Computed values

Formula	Space group	Case	Functional	Remark	Result
Tl<sub>2</sub>GeSe<sub>3</sub>	P-1	germanium-site antimony (SbGe), at the defect's most favorable μ limit	r2SCAN+rVV10 with HSE06 band edges	-	formation energy with Fermi level in mid gap 0.60 eV
orthorhombic lead monoxide	-	lead interstitial (Pb<sub>i</sub>)	DFT-HSE06	further charges may be stable	transition level above valence band (+4/+3) 0.46 eV; transition level below conduction band (+4/+3) 2.49 eV; transition level above valence band (+3/+2) 0.54 eV; transition level below conduction band (+3/+2) 2.41 eV; transition level above valence band (+2/+1) 2.12 eV; transition level below conduction band (+2/+1) 0.84 eV
lanthanum yttrium oxide (La<sub>3</sub>YO<sub>6</sub>)	R-3	(21-34)-oriented surface, outermost layer LaO, subsurface LaO and La<sub>2</sub>Y<sub>2</sub>O<sub>8</sub>	DFT-r2SCAN	-	outer atoms move out from slab middle (O) -0.14 Å; outer atoms move out from slab middle (La) -0.23 Å
lanthanum magnesium copper phosphide (LaMgCuP<sub>2</sub>)	P3m1	(11-20)-oriented surface, outermost layer LaMgCuP<sub>2</sub>, subsurface LaMgCuP<sub>2</sub>, from the bulk band edges	DFT-HSE06	-	ionization energy 4.01 eV
ordered W<sub>0.5</sub>Mo<sub>0.5</sub>Se<sub>2</sub>	P-6m2	tungsten-on-molybdenum antisite defect (WMo), at the defect's most favorable μ limit	r2SCAN+rVV10 with HSE06 band edges	-	formation energy with Fermi level at valence band top (charge 0) 0.02 eV
AgCuTiTe3	C2/m	(010) surface, ending in AgCuTiTe3 over AgCuTiTe3	r2SCAN+rVV10	-	tensile surface stress averaged over directions 0.2 N/m
barium scandium oxide (Ba<sub>3</sub>Sc<sub>4</sub>O<sub>9</sub>)	R-3m	(01-12)-oriented surface, outermost layer BaO, subsurface O, from the bulk band edges	DFT-HSE06	-	ionization energy 4.90 eV
MgZn3S4	P-43m	self-trapped hole	DFT-r2SCAN	no self-trapped carrier was found	trapping energy 0.00 eV